orthorhombic Cu2ZnSnSeTe3 (space group Ama2); HSE06 hybrid DFT (remark: doubtful); calculated energy band gap: 0.37 eV